Simulation summary

- AlInLi2S3Se in P1: PET-MAD-S 1.6 (machine-learned potential) volume 22 Å³/atom